First-principles data

When tetragonal In2AlAs3 in I-4m2, tetragonal (-3.6% biaxial strain in the (110) plane, other dimensions held) is calculated with r²SCAN, the theoretical band gap is 1.16 eV.
We ran GGA-PBEsol on orthorhombic AgAuS in Fddd, orthorhombic (-2.4% biaxial strain in the (001) plane) and found that its energy relative to the unstrained cell is 1.318 meV/atom and its mean in-plane stress, positive in tension is -0.351 GPa.
We ran GGA-PBE on TiVO4 in Cmmm and found that its density is 4.352 g/cm³, its mean distance to the nearest neighbour is 1.934 Å, its lattice constant a is 6.514 Å, its lattice constant b is 6.573 Å, its lattice constant c is 2.902 Å and its mean distance from the V site to its 6 nearest neighbours is 1.938 Å.
In experiments on In2O3 (Ia-3), a = 10.117 Å (cubic bixbyite, single crystal, flux-grown) and the density is 7.179 g/cm³ (D5_3). When bixbyite In2O3 in Ia-3, cubic is calculated with r²SCAN, the lattice constant a is 10.16 Å, the density is 7.037 g/cm³, the mean distance to the nearest neighbour is 2.141 Å and the shortest distance from In to another atom is 2.136 Å.
We ran GGA-PBEsol on tetragonal Ca6As2Cl3Br3 in P4mm, tetragonal and found that its volume is 27.6 Å³ per atom.
Experimentally, SiC (3C, F-43m) has a formation enthalpy of -62.7 kJ/mol, or -0.325 eV/atom (298 K). We ran rev-vdW-DF2 on SiC in P-6m2 and found that its formation energy is 1.13 eV per atom.
When ErNi2B2 in C2/c is calculated with GGA-PBE, the volume is 11.9 Å³ per atom.
We ran GGA-PBE on L10 FePd (spins alternating (001) planes) (remark: doubtful: it includes the strain energy of another functional's geometry) and found that its energy relative to the ferromagnetic start is 76.28 meV per Fe atom.
When WMoS3Se in P3m1 (+1% biaxial strain in the (0001) plane) is calculated with GFN1-xTB (tight binding), the volume is 18.0 Å³ per atom.
When trigonal Cu2GaAlO4 in P-3m1, trigonal is calculated with GGA-PBE (remark: doubtful), the hole mass (harmonic mean over directions) is 4.285 m_e.
We ran PBE+U on rhombohedral K4CdNi3F12 in R-3m, rhombohedral and found that its lattice constant a is 5.954 Å and its lattice constant c is 30.39 Å.
When tetragonal CuScF2Cl2 in P4mm, tetragonal is calculated with DFT-LDA (remark: doubtful; without LO-TO splitting), the highest zone-center phonon is 531 cm⁻¹.